DFT results

Within r2SCAN on HSE06 geometries, Sr on Hf's site next to interstitial Cu in monoclinic HfO2 (space group P21/c) (charge 0, spin 1/2, about C1 symmetry, nucleus: Hf with 7 O at 2.04 to 2.29 Å, 3.77 Å from the atom with the most spin) (remark: hardly checked against measurements for such a metal; the isotropic part lacks core polarization) is found to have a Hf-177 isotropic HFCC of 3.92 MHz and a ¹⁷⁷Hf dipolar HFC A_dip (A∥ = A_iso + 2A_dip) of 0.99 MHz.
Within DD-PBE0 on HSE06 geometries, a substitutional aluminum impurity at the hafnium site neighboring a substitutional yttrium impurity at the zirconium site (Al(Hf)–Y(Zr)) in ordered Hf0.5Zr0.5O2 (space group Pc) (polar orthorhombic phase, Hf and Zr in alternate (001) planes, charge -1, spin 1/2, about C1 symmetry, nucleus: Hf with 7 O at 2.02 to 2.37 Å, 2.37 Å from the atom with the most spin) (remark: this charge is never the stable one; the isotropic part lacks core polarization) is found to have a Hf-177 isotropic HFCC of -11.9 MHz and a ¹⁷⁷Hf dipolar HFC A_dip (A∥ = A_iso + 2A_dip) of -0.34 MHz.